DFT results

crystal, space group, system, lab value, method, elastic Debye temperature [K]
Ge1 Si1, "Imm2, No. 44", -, -, GGA-PBEsol, 387.4
C2 Si1 Ta1, "P4̄m2, No. 115", -, -, r2SCAN meta-GGA, 431.4
AlB2-type VB₂, -, under an applied pressure of 10 GPa, "VB2 (P6/mmm) at ambient pressure: Debye temperature 693 K (calorimetric, low temperature, acoustic modes only convention, low-temperature heat capacity)", GGA-PBEsol, 1207
Be1 Cd1 Mg1 S3, "P3m1, No. 156", -, -, GGA-PBEsol, 299.6